Compound, Space group, Theory, Energy at which optical absorption first reaches 10 per micrometre [eV], Reflectance (589 nm) [%], n at 589 nm, Imaginary part of the refractive index at 589 nm, n at 193 nm, Imaginary part of the refractive index at 193 nm
YScO4, Cm, HSE06 hybrid DFT, 6.006, 10.74, 1.975, 0.000, 2.632, 0.320